1. cubic diamond (carbon), Al at an interstitial site: HSE06 (remark: a lower state may be missing; not converged with the cell's size; this method missed its lab check on levels) full width at half maximum of the emission band at room temperature for electron capture at charge 0 0.44 eV
2. β-Si3N4(0001) with 6.0 NH2 and 6.0 NH per nm², Zr atom (in C7H13N2Zr; bonded to 2 N and 5 C, and to N of the surface) of the adsorbed product of the step N-Zr(C5H5)(NMe2)2* + NH3 → N-Zr(C5H5)(NH2)(NMe2)* + HNMe2 (earlier: ZrCp(NMe2)3 binds at N-H and loses NMe2 as HNMe2), coverage 0.67 per nm²: r²SCAN ΔSCF on r²SCAN+rVV10 geometries (remark: not checked against measurements; the product may have lower forms; less sure for a transition metal in a compound) core-level Zr 3d5/2 binding-energy shift (relative to Zr bonded to 3 N and 5 C in gaseous ZrCp(NMe2)3) -0.86 eV, initial-state part of the Zr 3d5/2 shift (relative to Zr bonded to 3 N and 5 C in gaseous ZrCp(NMe2)3) -0.19 eV, final-state (screening) part of the Zr 3d5/2 shift (relative to Zr bonded to 3 N and 5 C in gaseous ZrCp(NMe2)3) -0.67 eV
3. removal of one hydrogen atom from an isolated InHF molecule to leave InF: B2GP-PLYP-D3(BJ)//ωB97X-D3(BJ) (remark: not checked against measurements) D_0 0.56 eV
4. reaction Cu(P(CH3)3)(acac)(g) + 3/2 [AlCl3]2(g) + 7/2 H2(g) → CuAl2(s) + Al(acac)Cl2(g) + P(CH3)3(g) + 7 HCl(g), acac: acetylacetonate: ωB97M(2) with measured sublimation enthalpies and rev-vdW-DF2's formation energy of the solid (remark: the same calculation in ωB97M-V missed its lab check) enthalpy of reaction at 298 K 6.46 eV
5. AlOF (amorphous), reaction Al(OCH3)2* + F* + Si(CH3)3(OCH3)(g) → Al(OCH3)3* + SiF(CH3)3(g) at a top Al atom (originally bonded to 4 F and 2 O), for a reconstructed variant of the surface, lateral cell area 1.39 nm²: ωB97M-V//r²SCAN+rVV10 (remark: not checked against measurements; one site of one small amorphous model) ligand-uptake reaction energy -0.23 eV
6. SiF2I2 on Si-terminated Mo3Si(110): r²SCAN+rVV10//rev-vdW-DF2 (remark: the same calculation in rev-vdW-DF2 missed its lab check; some starts fell apart, so it may be short-lived) adsorption energy E_ads (negative = bound) -1.65 eV, formation energy w.r.t. HF(g) + SiH4(g) + HI(g) + H2(g) -5.64 eV
7. wurtzite Al0.67Sc0.33N with Zn on 4.17% of the cation sites and Hf on 4.17% of the cation sites, stress-free, one quasi-random Al28Sc16Hf2Zn2N48 cell: PBEsol (remark: the same calculation in r2SCAN+rVV10 missed its lab check) squared thickness-mode coupling factor k_t² 28.3 %
8. (001) slab in vacuum with 6 cation layers cleaved from bulk θ-Al2O3 (space group C2/m), pristine surface, indexed using lattice parameters 11.8, 2.9 and 5.6 Å: r²SCAN+rVV10 (remark: not checked against measurements; it may have no barrier to the lower form; only metastable) mean Bader charge of the cations in cation layer 1, counted inward from the surface and averaged over the two faces 2.48 e, mean Bader charge of the cations in cation layer 2, counted inward from the surface and averaged over the two faces 2.50 e, mean Bader charge of the cations in cation layer 3, counted inward from the surface and averaged over the two faces 2.50 e
9. bulk GaF3 [R-3c], etch reaction GaF3(s) + 2 Hacac(g) → GaF(acac)2(g) + 2 HF(g): HSE06-D3(BJ)//r²SCAN+rVV10 (remark: only r2SCAN+rVV10 has a lab check's verdict) ΔE_overall per atom removed 1.47 eV
10. cubic scandium trialuminide (Al3Sc) [Pm-3m], F at an interstitial site: RPBE (remark: not checked against measurements) relative formation energy of F (most stable site = 0) under extreme Al-rich conditions, at which a native defect forms at no energy cost 0.87 eV, relative formation energy of F (most stable site = 0) under extreme Sc-rich conditions, at which a native defect forms at no energy cost 0.46 eV, formation energy above that of the most favorable F site, for chemical potentials at the middle of their allowed range 0.09 eV
11. amorphous indium gallium zinc oxide with an atomic ratio of In:Ga:Zn = 1:2:1, O atom (of a hydroxyl; neighbours Ga at 1.87 Å (which has 4 O), In at 2.21 Å (6 O), Zn at 2.30 Å (5 O); H at 0.977 Å; 0.98 Å from the defect) at interstitial H (charge +1; as a hydroxyl; nearest metals Ga at 2.4 Å, Zn at 2.7 Å, In at 2.7 Å, Ga at 2.8 Å and In at 3.0 Å): r2SCAN (remark: not checked against measurements; a learned potential made the glass; without the cell's charged background, about 0.2 eV higher per unit of positive charge; with the core hole its sign may differ) initial-state ΔBE(O 1s) vs. the O mean in the defect-free film 1.60 eV, defect-induced initial-state shift in the O 1s binding energy of the same atom 2.00 eV
12. tetragonal HgCd2 [I4/mmm]: r²SCAN + Boltzmann transport with electron-phonon scattering (remark: this method missed its lab check on Hall coefficients for a constant mean free path; the functionals disagree on the Hall coefficient's sign) ordinary low-field Hall coefficient RH for B ∥ a at 295 K (negative for electrons) -0.232 ×10⁻¹⁰ m³/C, initial slope dρ_H/dB of the ordinary Hall resistivity at 295 K for B ∥ c (negative if electron-like) -0.187 ×10⁻¹⁰ m³/C, orientation-averaged normal Hall coefficient at 295 K (low field, negative for n-type conduction) -0.217 ×10⁻¹⁰ m³/C, 295 K Hall mobility calculated from directional means (phonon scattering only) 1.7 cm²/Vs